Simulation summary

Crystal	Case	Theory	Remark	Result
w-aluminium nitride	hafnium-on-aluminum substitution next to a nitrogen-site vacancy, charge +1, spin 1/2, about Cs symmetry, nucleus: Al with 4 N at 1.87 to 1.90 Å, 3.28 Å from the atom with the most spin, mean of 2 alike	PBEsol on HSE06 geometries	-	²⁷Al CQ -2.69 MHz; ∫(ρ↑ − ρ↓) dV over the atom's Voronoi cell 0.003 electrons
sapphire (aluminum(III) oxide)	fluorine-on-oxygen substitution next to a lanthanum-on-aluminum substitution, charge 0, spin 1/2, about C1 symmetry, nucleus: Al with 5 O at 1.81 to 2.03 Å, with the most spin	HSE06	this charge is never the stable one	²⁷Al CQ -11.2 MHz; asymmetry parameter of the electric-field-gradient (EFG) tensor 0.23; ∫(ρ↑ − ρ↓) dV over the atom's Voronoi cell 0.330 electrons; Ns↑ − Ns↓ in the atom's PAW sphere 0.072 electrons; l = 1 component of the spin population in the atom's PAW sphere 0.071 electrons; d-orbital spin population in the atom's PAW sphere 0.021 electrons